Calculated properties

Q: What does the RPA on the spins' coupling (on r²SCAN+U's orbitals) give for monoclinic CaV2(PO4)2 in #15?
A: The lead of parallel spins by the RPA is -25 meV per magnetic atom.

Task: estimate the the RPA on the spins' coupling (on r²SCAN+U's orbitals) result for rhombohedral Y3RuO6 in #148.
Answer: lead of parallel spins by the RPA 0.0 meV per magnetic atom

Q: What does the RPA on the spins' coupling (on r²SCAN+U's orbitals) give for dolomite-type MnSn(BO3)2 (remark: too small to rank the orders)?
A: The lead of parallel spins by the RPA is 0.0 meV per magnetic atom.

Task: estimate the the RPA on the spins' coupling (on r²SCAN+U's orbitals) result for rhombohedral MnSiF6 in #148 (remark: too small to rank the orders).
Answer: lead of parallel spins by the RPA 0.0 meV per magnetic atom

Q: What does the RPA on the spins' coupling (on r²SCAN+U's orbitals) give for tetragonal MnGa2Se4 in #82 (remark: too small to rank the orders)?
A: The lead of parallel spins by the RPA is 0.0 meV per magnetic atom.

Task: estimate the the RPA on the spins' coupling (on r²SCAN+U's orbitals) result for rhombohedral CaVO2 in #166.
Answer: lead of parallel spins by the RPA -114 meV per magnetic atom

Q: What does the RPA on the spins' coupling (on r²SCAN+U's orbitals) give for orthorhombic MnFeNb4O12 in #18 (remark: too small to rank the orders)?
A: The lead of parallel spins by the RPA is -2 meV per magnetic atom.

Task: estimate the the RPA on the spins' coupling (on r²SCAN+U's orbitals) result for MgMnO3 in R-3.
Answer: lead of parallel spins by the RPA -5 meV per magnetic atom